Simulation summary

Fe12CoGe3 (iron cobalt germanide) (Pm-3m) | r2SCAN meta-GGA | interband ε2 (0.5 eV) 57 | interband ε2 (0.75 eV) 31 | interband ε2 (1 eV) 28 | interband ε2 (1.25 eV) 22 | interband ε2 (1.5 eV) 18 | interband ε2 (2 eV) 21
NbV5Rh2 intermetallic (P-4m2) | r2SCAN meta-GGA | absorption of a small sphere in water (400 to 700 nm) 10 μm²/μm³ | absorption of a small sphere in water (700 to 1350 nm) 2.5 μm²/μm³
Mg2TiSnO6 (magnesium titanium tin oxide) (R3) | r2SCAN meta-GGA | bulk modulus 183 GPa
La3Sb2Te (P-3m1) | r²SCAN+rVV10 | band centre from the Fermi level (filled shells, Sb 5p) -2.32 eV | electrons per atom (filled shells, Te 5s) 1.6 | band centre from the Fermi level (filled shells, Te 5s) -12.08 eV | electrons per atom (filled shells, Te 5p) 4.5 | band centre from the Fermi level (filled shells, Te 5p) -3.84 eV
Zr3Rh2IrGa3 intermetallic (P-62m) | r2SCAN meta-GGA | absorption of a small sphere in water (400 to 700 nm) 10 μm²/μm³ | absorption of a small sphere in water (700 to 1350 nm) 6.0 μm²/μm³
Tl2ReF6 (thallium rhenium fluoride) (P-3m1) | r2SCAN meta-GGA | distance to the next valence band of its spin 0.00 eV
Pb2MnUO6 (C2/m) | HSE06 hybrid DFT | sizes of the largest moments within atomic spheres (Mn) 4.24 μB | sizes of the largest moments within atomic spheres (U) 0.12 μB
BaEuCd4 intermetallic (P6/mmm) | r2SCAN meta-GGA | resistivity times mean free path along worst axis 34.5 ×10⁻¹⁶ Ω m²